Computed values

* tetragonal CuBi2 [I4/mcm]: PBEsol heat of formation 0.2 eV per atom
* (11-20) trigonal Cd2SSe surface [P3m1], film 6.3 angstroms in thickness: PBE0@PBE calculated minimum direct energy gap 3.468 eV
* (010) orthorhombic PdAuSn8 surface [C222], film 11.6 angstroms in thickness: PBEsol mean nearest-neighbor separation 2.771 Å, slab thickness between the outermost nuclei 8.578 Å, closest atom–atom distance 2.730 Å
* trigonal Mg2CdO3 [P-3m1]: PBEsol calculated max. energy gap near EF 2.064 eV, calculated HOMO-LUMO energy gap ΔEHL 2.064 eV
* Ti4AgCu [P4/mmm], (110) surface, 8.2 Å film: PBEsol D(E) averaged from about 0.2 eV below to about 0.2 eV above EF 1.447 states/eV per atom
* trigonal PbSi5Ge6 [P3m1], arsenic at the germanium position (site 2 of 6), substituted fraction x = 1/18: PBE cell length a 4.028 Å, unit-cell parameter c 20.20 Å, mean dopant-site bond length (CN = 4) 2.488 Å, relative variation of the volume per atom 0.172 %
* FeNiB [Ima2], (010) surface, 5.0 Å film: r²SCAN net magnetic moment μ 0.9 Bohr magnetons per atom
* cubic MgCdGa4O8 [F-43m]: LDA K0 184 GPa